First-principles data

With PBEsol, we obtain for a cobalt-on-platinum substitution in Ga4Pt2Ca3 (space group C2/m, No. 12) (on 1 of 6 sublattice sites) an energy of substitution of 2.01 eV.
With LDA, we obtain for a sulfur-on-fluorine substitution in LiF2H (space group R-3m, No. 166) (on 1 of 16 sublattice sites) (remark: doubtful: it includes the strain energy of another functional's geometry) an energy of substitution of 6.75 eV.
Calculations on Li substituting for Pd in Zr2PdAl3 (space group P63/mmc) (1 in 6) with r²SCAN yield an energy of substitution of 1.94 eV.
Calculations on S substituting for Se (site 2 of 3) in SnPSe3 (space group P21/c) (1 in 24) with optB88-vdW (remark: doubtful: it includes the strain energy of another functional's geometry) yield an energy of substitution of -0.40 eV.
With PBEsol, we obtain for Hf substituting for Fe in rhombohedral BiFeO3 (space group R3c) (1 in 6) an energy of substitution of -5.31 eV.
With r²SCAN, we obtain for a silicon-on-aluminum substitution in AlNiRh2 (space group P4/mmm, No. 123) (on 1 of 8 sublattice sites) (remark: doubtful: it includes the strain energy of another functional's geometry) an energy of substitution of 0.21 eV.
With r²SCAN, we obtain for a gallium-on-silicon substitution (site 4 of 6) in Si8CGe7 (space group Pmm2, No. 25) (on 1 of 16 sublattice sites) an energy of substitution of 0.56 eV.
Calculations on a cadmium-on-indium substitution (site 2 of 3) in ordered In0.5Ga0.25Al0.25Sb (space group P-4m2, No. 115) (on 1 of 8 sublattice sites) with HSE06 (remark: doubtful: it includes the strain energy of another functional's geometry) yield an energy of substitution of 0.76 eV.
With rVV10, we obtain for a silicon-on-germanium substitution (8-fold site) in Sr5Ge3 (space group I4/mcm, No. 140) (on 1 of 12 sublattice sites) (remark: doubtful: it includes the strain energy of another functional's geometry) an energy of substitution of 0.61 eV.
Calculations on Hf substituting for Ca in CaPtAl (space group P4/nmm) (1 in 8) with PBEsol yield an energy of substitution of 0.69 eV.
With MACE-MPA-0 (machine-learned potential), we obtain for a silicon-on-germanium substitution (site 3 of 3) in AgPt3Sr2Ge4 (space group C222, No. 21) (on 1 of 12 sublattice sites) an energy of substitution of -0.20 eV.
With r²SCAN, we obtain for a cadmium-on-aluminum substitution (next to 8 Al and 4 W) in Al8AgWTi2 (space group P4mm, No. 99) (on 1 of 16 sublattice sites) (remark: doubtful: the cells may be in different spin or electronic states, so their differences needn't come from the stated change) an energy of substitution of 1.05 eV.
Calculations on a strontium-on-yttrium substitution (site 1 of 2) in Y6PAs5 (space group C2/m, No. 12) (on 1 of 18 sublattice sites) with MACE-MPA-0 (machine-learned potential) yield an energy of substitution of 1.52 eV.
Calculations on a hafnium-on-yttrium substitution in Ag6YMg (space group C2/m, No. 12) (on 1 of 4 sublattice sites) with r2SCAN+SOC (remark: doubtful: it includes the strain energy of another functional's geometry) yield an energy of substitution of 0.99 eV.
With HSE06, we obtain for a phosphorus-on-sulfur substitution in ordered KLiS0.5Se0.5 (space group P4mm, No. 99) (on 1 of 4 sublattice sites) an energy of substitution of 3.26 eV.
With vdW-DF-cx, we obtain for a bismuth-on-lead substitution (site 1 of 3) in Sn2CdPb3Se6 (space group P1, No. 1) (on 1 of 6 sublattice sites) (remark: doubtful: it includes the strain energy of another functional's geometry) an energy of substitution of 0.79 eV.
With SevenNet-l3i5 (machine-learned potential), we obtain for F substituting for O (2-fold site) in CaGa2As2O7 (space group R32) (1 in 21) an energy of substitution of -0.56 eV.
With OFR2, we obtain for a lead-on-iridium substitution in iridium dioxide (space group P42/mnm, No. 136) (on 1 of 8 sublattice sites) (remark: doubtful: it includes the strain energy of another functional's geometry) an energy of substitution of 0.72 eV.
With HSE06, we obtain for a gallium-on-mercury substitution in mercuric selenide (space group P42/mnm, No. 136) (on 1 of 16 sublattice sites) (remark: doubtful: it includes the strain energy of another functional's geometry) an energy of substitution of -0.34 eV.
With HSE06, we obtain for a phosphorus-on-tellurium substitution (site 1 of 2) in Mo3NbSe6Te2 (space group P3m1, No. 156) (on 1 of 8 sublattice sites) (remark: doubtful: it includes the strain energy of another functional's geometry) an energy of substitution of 0.65 eV.
Calculations on a platinum-on-gold substitution in Cu4AuLa (space group F-43m, No. 216) (on 1 of 4 sublattice sites) with r²SCAN yield an energy of substitution of -0.27 eV.
Calculations on a lead-on-indium substitution in In2Zr9Sc (space group P4/mmm, No. 123) (on 1 of 4 sublattice sites) with MACE-MPA-0 (machine-learned potential) yield an energy of substitution of 0.32 eV.
With LDA, we obtain for an arsenic-on-silicon substitution in D88 Zr5Si3 (on 1 of 12 sublattice sites) (remark: doubtful: it includes the strain energy of another functional's geometry) an energy of substitution of -0.74 eV.
With SevenNet-0 (machine-learned potential), we obtain for a silver-on-copper substitution in GaCuPt2Sr (space group I-4m2, No. 119) (on 1 of 5 sublattice sites) an energy of substitution of 0.23 eV.
Calculations on a gallium-on-tin substitution in ordered Mg2Si0.25Sn0.75 (space group Pm-3m, No. 221) (on 1 of 6 sublattice sites) with PET-OMat-S+D3(BJ) (machine-learned potential) yield an energy of substitution of 0.33 eV.
With MACE-MPA-0 (machine-learned potential), we obtain for a vanadium-on-tungsten substitution in ordered W0.5Mo0.5SeTe (space group P-3m1, No. 164) (on 1 of 6 sublattice sites) (remark: doubtful: it includes the strain energy of another functional's geometry) an energy of substitution of -0.42 eV.
Calculations on a sulfur-on-selenium substitution (site 3 of 4) in silicon diselenide (space group P21/c, No. 14) (on 1 of 32 sublattice sites) with MACE-MPA-0+D3(BJ) (machine-learned potential) yield an energy of substitution of -0.39 eV.
With SevenNet-0 (machine-learned potential), we obtain for Ta substituting for Ti in Ti2Rh6B (space group Fm-3m) (1 in 8) an energy of substitution of 0.19 eV.
With HSE06+D3(BJ), we obtain for Ge substituting for As in AsP (space group P21/m) (1 in 16) (remark: doubtful: it includes the strain energy of another functional's geometry) an energy of substitution of 0.18 eV.
Calculations on an aluminum-on-silicon substitution (site 6 of 14) in ordered Ge0.125Si0.875 (space group P1, No. 1) (on 1 of 28 sublattice sites) with LDA (remark: doubtful: it includes the strain energy of another functional's geometry) yield an energy of substitution of 0.69 eV.
Calculations on Co substituting for Si (next to 4 Si) in GeSi2 (space group Pmna) (1 in 16) with r²SCAN yield an energy of substitution of 1.79 eV.
With optPBE-vdW, we obtain for an arsenic-on-sulfur substitution in uranium oxysulphide (space group P4/nmm, No. 129) (on 1 of 8 sublattice sites) (remark: doubtful: it includes the strain energy of another functional's geometry) an energy of substitution of 2.07 eV.